Calculated properties

When PbFCl-type HoSF is calculated with r2SCAN meta-GGA, the modulus of rigidity (G) is 65.0 GPa, the Young's modulus (Y) is 165 GPa, the Poisson's ratio ν is 0.27, the theoretical density is 7.56 g/cm³, the bulk modulus B is 120 GPa and the A_U is 0.13. As measured, HoSF (P4/nmm) has a density of 7.46 g/cm³ (tetragonal PbFCl type, X-ray density).
When Cu2IrMg8 (C2/m, no. 12) is calculated with r2SCAN meta-GGA, the modulus of rigidity (G) is 28.6 GPa, the Young's modulus (Y) is 73.5 GPa, the Poisson's ratio ν is 0.28, the theoretical density is 4.28 g/cm³, the bulk modulus B is 55.3 GPa and the A_U is 1.1.
We ran r2SCAN meta-GGA on Al12Mg17 (I-43m, no. 217) and found that its modulus of rigidity (G) is 27.1 GPa, its Young's modulus (Y) is 69.6 GPa, its Poisson's ratio ν is 0.29, its theoretical density is 2.14 g/cm³, its bulk modulus B is 54.3 GPa and its A_U is 0.35. Experiment gives it a Young's modulus of 71.9 GPa.
When Cr4MnAgS8 (F-43m, no. 216) is calculated with r2SCAN meta-GGA, the modulus of rigidity (G) is 26.5 GPa, the Young's modulus (Y) is 72.4 GPa, the Poisson's ratio ν is 0.36, the theoretical density is 4.01 g/cm³, the bulk modulus B is 88.9 GPa and the A_U is 0.13.
When IrRh3Ca2As4 (P-4m2, no. 115) is calculated with r2SCAN meta-GGA, the modulus of rigidity (G) is 40.0 GPa, the Young's modulus (Y) is 109 GPa, the Poisson's ratio ν is 0.36, the theoretical density is 8.19 g/cm³, the bulk modulus B is 133 GPa and the A_U is 0.25.
We ran r2SCAN+U on VBaF6 (P-1, no. 2) and found that its modulus of rigidity (G) is 19.6 GPa, its Young's modulus (Y) is 50.7 GPa, its Poisson's ratio ν is 0.29, its theoretical density is 4.52 g/cm³, its bulk modulus B is 39.9 GPa and its A_U is 2.3.
When In3Rh (P42/mnm, no. 136) is calculated with r2SCAN meta-GGA, the modulus of rigidity (G) is 48.9 GPa, the Young's modulus (Y) is 124 GPa, the Poisson's ratio ν is 0.27, the theoretical density is 8.37 g/cm³, the bulk modulus B is 86.9 GPa and the A_U is 0.24.
When Ti3Y4GeO14 (R-3m, no. 166) is calculated with r2SCAN meta-GGA, the modulus of rigidity (G) is 115 GPa, the Young's modulus (Y) is 290 GPa, the Poisson's ratio ν is 0.27, the theoretical density is 5.20 g/cm³, the bulk modulus B is 207 GPa and the A_U is 0.02.
We ran r2SCAN meta-GGA on SnMg16La2 (R3m, no. 160) and found that its modulus of rigidity (G) is 33.1 GPa, its Young's modulus (Y) is 78.2 GPa, its Poisson's ratio ν is 0.18, its theoretical density is 2.79 g/cm³, its bulk modulus B is 40.9 GPa and its A_U is 0.04.
We ran r2SCAN+rVV10 on AuCs2H (Cmcm, no. 63) and found that its modulus of rigidity (G) is 6.1 GPa, its Young's modulus (Y) is 15.8 GPa, its Poisson's ratio ν is 0.29, its theoretical density is 5.35 g/cm³, its bulk modulus B is 12.6 GPa and its A_U is 1.1.
We ran r2SCAN+U on Ba2V3F10 (C2/m) and found that its modulus of rigidity (G) is 27.8 GPa, its Young's modulus (Y) is 73.9 GPa, its Poisson's ratio ν is 0.33, its theoretical density is 4.83 g/cm³, its bulk modulus B is 70.7 GPa and its A_U is 0.30.
When Co2Sc2Ge (C2/c, no. 15) is calculated with r2SCAN meta-GGA, the modulus of rigidity (G) is 50.4 GPa, the Young's modulus (Y) is 132 GPa, the Poisson's ratio ν is 0.31, the theoretical density is 5.95 g/cm³, the bulk modulus B is 115 GPa and the A_U is 0.35.
We ran r2SCAN meta-GGA on Y5SeS5 (C2/m, no. 12) and found that its modulus of rigidity (G) is 46.5 GPa, its Young's modulus (Y) is 116 GPa, its Poisson's ratio ν is 0.25, its theoretical density is 4.40 g/cm³, its bulk modulus B is 77.8 GPa and its A_U is 1.2.
We ran r2SCAN meta-GGA on CoPdSn4 (P4/mmm) and found that its modulus of rigidity (G) is 36.4 GPa, its Young's modulus (Y) is 96.0 GPa, its Poisson's ratio ν is 0.32, its theoretical density is 8.46 g/cm³, its bulk modulus B is 88.2 GPa and its A_U is 0.04.
We ran r2SCAN meta-GGA on Pd3MnCa2Sb4 (P-4m2, no. 115) and found that its modulus of rigidity (G) is 16.7 GPa, its Young's modulus (Y) is 46.9 GPa, its Poisson's ratio ν is 0.40, its theoretical density is 6.87 g/cm³, its bulk modulus B is 78.3 GPa and its A_U is 0.35.
We ran r2SCAN meta-GGA on YAgZn3 (Cmcm) and found that its modulus of rigidity (G) is 15.7 GPa, its Young's modulus (Y) is 44.3 GPa, its Poisson's ratio ν is 0.41, its theoretical density is 7.01 g/cm³, its bulk modulus B is 86.2 GPa and its A_U is 4.4.